Calculated properties

Formula; Symmetry; Case; Theory; Result
IrNi7Si8; Cm; -; DFT-PBEsol; "lattice parameter a 10.36 Å; b-axis lattice constant 6.653 Å; c 5.649 Å; calculated density 7.063 g/cm3; mean nearest-neighbour distance 2.284 Å; angle between the a and c axes of the conventional cell 90.10 °"
TiZr₃Si₄; Pm; ε_[010] = -1%, uniaxial; DFT (r2SCAN); "lattice parameter a 5.256 Å; b-axis lattice constant 3.716 Å; c 6.929 Å; calculated density 5.324 g/cm3; mean nearest-neighbour distance 2.562 Å; minimum first-shell distance around Si 2.424 Å"
Zn₂CdMgO₄; P1; -; DFT-PBE; "lattice parameter a 3.375 Å; b-axis lattice constant 5.843 Å; c 6.369 Å; calculated density 5.126 g/cm3; mean nearest-neighbour distance 2.021 Å"
Cs₂Ge₂Br₃I₃; Pmmm; pressurized to 1.5 GPa; DFT-PBE; "lattice parameter a 5.502 Å; b-axis lattice constant 5.743 Å; c 11.76 Å; calculated density 4.608 g/cm3; mean nearest-neighbour distance 3.048 Å; minimum first-shell distance around Br 2.751 Å"
SnCo₂Tm₂; Pbam; -; DFT-PBE; "lattice parameter a 6.958 Å; b-axis lattice constant 7.037 Å; c 3.919 Å"
W₅Ge₃Si₇; Fmm2; under biaxial strain of +1.5% in the (001) plane; DFT-PBE; "lattice parameter a 4.687 Å; b-axis lattice constant 23.44 Å; c 7.946 Å; calculated density 10.15 g/cm3; mean nearest-neighbour distance 2.617 Å; minimum first-shell distance around Ge 2.599 Å"
MoReSe4; -; sheet, +0.75% uniaxial strain along a shortest lattice vector; DFT-PBE; "lattice parameter a 3.269 Å; b-axis lattice constant 5.771 Å; mean nearest-neighbour distance 2.523 Å; distance between the outermost atomic planes 3.563 Å; minimum first-shell distance around Mo 2.545 Å; maximum first-shell Mo–neighbour separation r_max 2.603 Å"
ZnLiF₃; Cmcm; -; DFT-PBE; "lattice parameter a 2.969 Å; b-axis lattice constant 9.677 Å; c 7.504 Å; calculated density 3.984 g/cm3; mean nearest-neighbour distance 2.016 Å; minimum first-shell distance around F 1.976 Å"